Computed values

Nb5Si2As in I4/mcm; r2SCAN; heat of formation -0.71 eV per atom
Tb7RhI12 in R-3; HSE06; heat of formation -1.46 eV per atom
Li2TiSiO5 in Pnma; PBE0; heat of formation -2.85 eV per atom
Zr2Co6C in Fm-3m; r2SCAN; heat of formation -0.15 eV per atom
CaMgPb in Pnma; r2SCAN+rVV10; heat of formation -0.57 eV per atom
La2SbN in P4/nmm; r2SCAN+rVV10; heat of formation -1.61 eV per atom
Hf2SnC MAX phase; r2SCAN; heat of formation -0.83 eV per atom
Bi4Se3S3 in Pmc2_1; r2SCAN+rVV10; heat of formation -0.44 eV per atom
Gd3MgO in Pm-3m; r2SCAN; heat of formation -1.25 eV per atom
BiTaO4 in I4_1/amd; r2SCAN+rVV10; heat of formation -2.27 eV per atom
CuCd2InSe4 in I-42m; r2SCAN; heat of formation -0.65 eV per atom
CaBi2O6 in P-31m; r2SCAN+rVV10; heat of formation -1.54 eV per atom
CaLaFeTaO6 in Pc; r2SCAN+U; heat of formation -3.16 eV per atom
Tl3BO3 in P6_3/m; r2SCAN+rVV10; heat of formation -1.46 eV per atom
langasite-type Ba3Fe3TaSi2O14; r2SCAN; heat of formation -2.75 eV per atom
CuGa5Te8 in P-42m; r2SCAN+rVV10; heat of formation -0.36 eV per atom
W3CoB3 in Cmcm; r2SCAN; heat of formation -0.42 eV per atom
GdNpTe4 in Imm2; r2SCAN; heat of formation -1.32 eV per atom
CuHg2Se3 in Imm2; r2SCAN; heat of formation -0.21 eV per atom
InAsSe in Pbam; r2SCAN+rVV10; heat of formation -0.43 eV per atom
Mg2B in P-3m1; PBEsol; heat of formation -0.05 eV per atom
Mg2Fe3Al in R-3m; r2SCAN; heat of formation 0.02 eV per atom
Hf3Ni3Sb4 in I-43d; PBEsol; heat of formation -0.63 eV per atom
Cu2ZnSiSeS3 in P1; r2SCAN+rVV10; heat of formation -0.63 eV per atom
Y3Si4 in Cmcm; r2SCAN+rVV10; heat of formation -0.78 eV per atom
Ta2O2(Se2O5)(SeO3)2 in Pc; r2SCAN+rVV10; heat of formation -1.65 eV per atom
BaCuSiTe3 in Pc; r2SCAN+rVV10; heat of formation -0.79 eV per atom
Li2ZrWO6 in R3; PBEsol; heat of formation -2.62 eV per atom
dolomite CaMg(CO3)2 in R-3; HSE06; heat of formation -2.24 eV per atom; vs lab value: formation enthalpy -2328 kJ/mol (dolomite, 298 K)
YHf5N6 in C2/m; r2SCAN; heat of formation -1.90 eV per atom
K2Sb4O11 in C2/m; HSE06; heat of formation -1.52 eV per atom
Sc3Zr5N8 in R-3m; r2SCAN; heat of formation -2.06 eV per atom